DFT results

With transition-state theory on optB88-vdW//r2SCAN+rVV10, we obtain for the reaction O-H* + MoOCl4 → O-MoOCl3* + HCl at a full inhibitor layer of (dimethylamino)trimethylsilane (bound by SiMe3(NMe2) + H* → SiC3H9* + C2H7N; 2.7 per nm²), less one molecule per cell, on amorphous Al2O3 film surface with an areal OH density of 7.2/nm² (lateral cell area 1.11 nm², under 10 Pa of gas) (remark: not checked against measurements; one patch of a glass that a learned potential made; the slab has a lower form; with estimated vibrations) an Arrhenius activation energy of the reaction from the adsorbed state at 400 °C of 0.05 eV, a log10(k/s⁻¹) from the adsorbed state at 400 °C of 11.8, a log10 of the reverse rate constant in s⁻¹ at 400 °C of 6.8, a log10(k_des/s⁻¹) of the gaseous product at 400 °C of 13.1 and a log10 of the probability of reaction per gas-surface collision at 400 °C of 0.0.
With transition-state theory on r2SCAN+rVV10, we obtain for the reaction [C4H11O2Si]* + Mo(CO)6 → [C4H11O2Si]Mo(CO)5* + CO at a full inhibitor layer of butyltrihydroxysilane (bound by Si(nBu)(OH)3 + H* → SiC4H11O2* + H2O; 2.8 per nm²) on amorphous SiO2 with 4.1 OH per nm² (1.45 nm² cell, gas at 10 Pa) (remark: not checked against measurements; an unconfirmed saddle; one patch of a glass that a learned potential made; the slab has a lower form; with estimated vibrations) an Arrhenius activation energy of the reaction from the adsorbed state at 250 °C of 1.35 eV, a log10 A (s⁻¹), reaction from the adsorbed state, 250 °C of 12.4, a log10(k/s⁻¹) from the adsorbed state at 250 °C of -0.7, a log10 of the reverse rate constant in s⁻¹ at 250 °C of 8.3 and a log10 of the probability of reaction per gas-surface collision at 250 °C of -11.7.
With transition-state theory on r2SCAN+rVV10, we obtain for the reaction [C2H3O2]* + MoF6 → F* + [C2H3O2]MoF5* at a full inhibitor layer of acetic acid (bound by AcOH → C2H3O2* + ½ H2; 7.4 per nm²) on clean W(110) surface (lateral cell area 1.48 nm², under 10 Pa of gas) (remark: not checked against measurements; each molecule is taken to wait as the bound ion; the adsorbed precursor is ionized, so this holds only at about one per cell; with estimated vibrations) an Arrhenius activation energy of the reaction from the adsorbed state at 400 °C of 3.19 eV, a log10 A (s⁻¹), reaction from the adsorbed state, 400 °C of 12.0 and a log10(k/s⁻¹) from the adsorbed state at 400 °C of -11.9.
Calculations on the reaction Hf(NMe2)4 → C8H23HfN4* + H* (by C-H scission, on the surface's metal atoms; Hf(NMe2)4 = tetrakis(dimethylamido)hafnium) at a full inhibitor layer of 3-hexyne (bound by hexyne → C6H9* + ½ H2; 2.8 per nm²) on bare (100) face of TiN (lateral cell area 1.78 nm², under 10 Pa of gas) with transition-state theory on r2SCAN+rVV10 (remark: not checked against measurements; from a constrained structure, not a true saddle; its electronic state is in doubt; with estimated vibrations) yield an Arrhenius activation energy of the reaction from the adsorbed state at 250 °C of 1.54 eV, a log10 A (s⁻¹), reaction from the adsorbed state, 250 °C of 7.8 and a log10(k/s⁻¹) from the adsorbed state at 250 °C of -7.0.
Calculations on the reaction OH* + EtOH → OEt* + H2O (EtOH = ethanol) on amorphous WO3 with 4.1 OH per nm² (a model of tungsten's native oxide) (1.46 nm² cell, gas at 10 Pa) with transition-state theory on optB88-vdW//r2SCAN+rVV10 (remark: r2SCAN+rVV10 missed its lab check on sticking probabilities; one patch of a glass that a learned potential made) yield an Arrhenius activation energy of the reaction from the adsorbed state at 250 °C of 1.32 eV, a log10(k/s⁻¹) from the adsorbed state at 250 °C of 0.3, a log10 of the reverse rate constant in s⁻¹ at 250 °C of 8.6 and a log10 of the probability of reaction per gas-surface collision at 250 °C of -8.9.
With transition-state theory on optB88-vdW//r2SCAN+rVV10, we obtain for the reaction OH* + aniline → NHPh* + H2O on (-111) facet of monoclinic HfO2 bearing 2.3 terminal and 2.3 bridging hydroxyl (OH) groups per square nanometer (lateral cell area 1.31 nm², under 10 Pa of gas) (remark: r2SCAN+rVV10 missed its lab check on sticking probabilities; a lower path may exist; an unconfirmed saddle; with estimated vibrations) an Arrhenius activation energy of the reaction from the adsorbed state at 250 °C of 1.22 eV, a log10(k/s⁻¹) from the adsorbed state at 250 °C of 2.0, a log10 of the reverse rate constant in s⁻¹ at 250 °C of 9.2 and a log10 of the probability of reaction per gas-surface collision at 250 °C of -3.1.
Calculations on the reaction Ru(chd)(CO)3 → Ru(chd)(CO)2* + CO* (Ru(chd)(CO)3 = tricarbonyl(1,3-cyclohexadiene)ruthenium) at a full inhibitor layer of butanethiol (bound by BuSH → C4H9S* + ½ H2; 5.7 per nm²) on clean Ru(0001) surface (lateral cell area 1.57 nm², under 10 Pa of gas) with transition-state theory on rev-vdW-DF2//r2SCAN+rVV10 (remark: not checked against measurements; from a constrained structure, not a true saddle; the inhibitors move aside, over an unknown barrier; the top may be a constrained point on the way into the layer; with estimated vibrations) yield an Arrhenius activation energy of the reaction from the adsorbed state at 250 °C of 3.89 eV, a log10(k/s⁻¹) from the adsorbed state at 250 °C of -25.4 and a log10 of the probability of reaction per gas-surface collision at 250 °C of -40.8.
Calculations on the reaction O-[C3H9Si]* + HfCl4 → O-HfCl3* + [C3H9Si]Cl at a full inhibitor layer of (dimethylamino)trimethylsilane (bound by SiMe3(NMe2) + H* → SiC3H9* + C2H7N; 3.9 per nm²) on amorphous Ta2O5 with 4.7 OH per nm² (1.27 nm² cell, gas at 10 Pa) with transition-state theory on ωB97M-V//r2SCAN+rVV10 (remark: not checked against measurements; a higher saddle may lie on the way; one patch of a glass that a learned potential made; the slab has a lower form; with estimated vibrations) yield an Arrhenius activation energy of the reaction from the adsorbed state at 250 °C of 2.43 eV, a log10(k/s⁻¹) from the adsorbed state at 250 °C of -11.3, a log10 of the reverse rate constant in s⁻¹ at 250 °C of -2.1 and a log10 of the probability of reaction per gas-surface collision at 250 °C of -24.3.
Calculations on the reaction HfCpCl3 → Hf(C5H5)Cl2* + Cl* (HfCpCl3 = trichloro(cyclopentadienyl)hafnium) at a full inhibitor layer of aniline (bound by aniline → C6H6N* + ½ H2; 5.4 per nm²), less one molecule per cell, on bare Cu(111) (1.48 nm² cell, gas at 10 Pa) with transition-state theory on r2SCAN+rVV10 (remark: not checked against measurements; with estimated vibrations) yield an Arrhenius activation energy of the reaction from the adsorbed state at 250 °C of 2.04 eV, a log10 A (s⁻¹), reaction from the adsorbed state, 250 °C of 12.7, a log10(k/s⁻¹) from the adsorbed state at 250 °C of -7.0, a log10 of the reverse rate constant in s⁻¹ at 250 °C of -1.2 and a log10 of the gross forward rate per site in s⁻¹ at 250 °C, not corrected for the reverse reaction of -16.4.
Calculations on the reaction NH2* + aniline → NHPh* + NH3 on amorphous Si2N2O (1.7 NH2/nm², 3.4 OH/nm², 3.4 NH/nm²) (lateral cell area 1.18 nm², under 10 Pa of gas) with transition-state theory on rev-vdW-DF2//r2SCAN+rVV10 (remark: this method missed its lab check on sticking probabilities; a lower path may exist; its edge-sharing tetrahedra may be unusually reactive; one patch of a glass that a learned potential made; the slab has a lower form) yield an Arrhenius activation energy of the reaction from the adsorbed state at 250 °C of 1.48 eV, a log10(k/s⁻¹) from the adsorbed state at 250 °C of -2.9, a log10 of the reverse rate constant in s⁻¹ at 250 °C of -1.7 and a log10 of the probability of reaction per gas-surface collision at 250 °C of -13.9.
Calculations on the reaction Mo(CO)6 → Mo(CO)5* + CO* at a full inhibitor layer of butanal (bound by butanal → C4H7O* + ½ H2; 5.9 per nm²), less one molecule per cell, on clean Mo(110) surface (lateral cell area 1.54 nm², under 10 Pa of gas) with transition-state theory on r2SCAN+rVV10 (remark: not checked against measurements; with estimated vibrations) yield an Arrhenius activation energy of the reaction from the adsorbed state at 250 °C of 1.58 eV, a log10 A (s⁻¹), reaction from the adsorbed state, 250 °C of 9.0, a log10(k/s⁻¹) from the adsorbed state at 250 °C of -6.2, a log10 of the reverse rate constant in s⁻¹ at 250 °C of -6.6 and a log10 of the probability of reaction per gas-surface collision at 250 °C of -19.5.
With transition-state theory on rev-vdW-DF2//r2SCAN+rVV10, we obtain for the reaction HfCl4 → HfCl3* + Cl* on amorphous InGaZnO4 film surface with an areal OH density of 6.9/nm² (lateral cell area 1.16 nm², under 10 Pa of gas) (remark: this method missed its lab check on sticking probabilities; a lower path may exist; an unconfirmed saddle; includes a rearrangement of the surface; one patch of a glass that a learned potential made; other bonds change too; the adsorbed molecule has a nearly broken bond; the slab has a lower form; with estimated vibrations) an Arrhenius activation energy of the reaction from the adsorbed state at 250 °C of 1.25 eV, a log10(k/s⁻¹) from the adsorbed state at 250 °C of 0.7 and a log10 of the gross forward rate per site in s⁻¹ at 250 °C, not corrected for the reverse reaction of 0.7.